DFT results

| Crystal | Space group | Case | Functional | Density of states within about 0.2 eV of the Fermi level [states/eV per atom] | Spin polarisation near the Fermi level [%] | Largest spin moment on one atom [μB] |
|---|---|---|---|---|---|---|
| FeCo2Pt4Ni | P2/m | (100) in-plane biaxial strain of +0.5% | r2SCAN | 0.758 | -62.34 | 3.263 |